[a mean-field microkinetic model on rev-vdW-DF2 (worse than guessing on published processes)] thermal ALD of TiSi2 on Si-terminated C49-TiSi2(021) (axes a < c < b) from TiCl4, then SiH2I2, doses: 10 Pa for 2 s then 100 Pa for 10 s, with 5 s purges (remark: this model missed its lab check; no growth of TiSi2; that may be false, as this functional puts deposition too far uphill; not yet steady): net Si growth per cycle (200 °C) = 0.00 atoms/nm², net Ti growth per cycle (200 °C) = 0.00 atoms/nm²
[a mean-field microkinetic model on RPBE//rev-vdW-DF2 (worse than guessing on published processes)] WOF₄/SiH₃CH₃ thermal ALD of WSi₂ (WOF₄ dosed first) on Si-terminated t-WSi₂(112) (t = tetragonal), doses: 10 Pa for 2 s then 100 Pa for 10 s, with 5 s purges (remark: this model missed its lab check; some by-products' volatility is assumed; saturation is unsure, as dense layers rebuild the surface; no growth of WSi2, with solid C favoured; that may be false, as this functional puts deposition too far uphill): net Si growth per cycle (300 °C) = 0.00 atoms/nm², net W growth per cycle (300 °C) = 0.00 atoms/nm², net Si growth per cycle (400 °C) = 0.00 atoms/nm², net W growth per cycle (400 °C) = 0.00 atoms/nm²
[a mean-field microkinetic model on rev-vdW-DF2 (worse than guessing on published processes)] thermal ALD of TaSi₂ on Si-terminated TaSi₂(10-12) using TaI₅ and then SiH₄, doses: 10 Pa for 2 s then 100 Pa for 10 s, with 5 s purges (remark: this model missed its lab check; growth from the precursor alone may be false; whether it grows is reversed if a metal atom can join or leave the film with one halogen; saturation is unsure, as dense layers rebuild the surface; etching; that may be false, as this functional puts deposition too far uphill; the amount may depend on the film's assumed reach): net Si growth per cycle (300 °C) = -0.70 atoms/nm², net Ta growth per cycle (300 °C) = -0.35 atoms/nm², net Si growth per cycle (400 °C) = -10 atoms/nm², net Ta growth per cycle (400 °C) = -5.0 atoms/nm²